Computed values

LDA on r2SCAN+rVV10 geometries gives a free-standing (011) film of 8 cation layers cut from polar orthorhombic (Pca21) Hf0.5Zr0.5O2 (polar axis c, Hf and Zr in alternate planes, with 1 × (O²⁻ added on the positive face and O²⁻ taken off on the negative face) per 37 Å² cell) (remark: not checked against measurements; includes the effect of the field from its faces' net charge; it may have no barrier to the lower form; only metastable) a surface excess energy per unit area relative to the parent crystal, averaged over both sides of 1.920 J/m^2 and an energy above the bulk monoclinic (P21/c) polymorph of 604.8 meV per cation.

PBEsol on r2SCAN+rVV10 geometries gives a freestanding (101)-oriented HfO2 thin film 8 cation layers thick, cut from the ferroelectric orthorhombic Pca2_1 phase (polar axis c, bare) (remark: not checked against measurements; includes the effect of the field from its faces' net charge; it may have no barrier to the lower form; only metastable) a surface excess energy per unit area relative to the parent crystal, averaged over both sides of 1.970 J/m^2 and an energy above the bulk monoclinic (P21/c) polymorph of 619.3 meV per cation.

one-shot HSE06 on r2SCAN+rVV10 orbitals and geometries predicts that a free-standing (111) film of 5 cation layers cut from cubic P-43m ZrO2 (with 2 × (O replaced by 2 F) on each face per 45 Å² cell) (remark: not checked against measurements; the film left that phase as it relaxed, and what it became depends on the search) has a surface excess energy per unit area, averaged over the top and bottom surfaces and referenced to the crystal and free HF and H2O at 0 K of -0.450 J/m^2 and a formation energy relative to bulk monoclinic P21/c and gas-phase HF and H2O at 0 K of -0.1 meV per cation.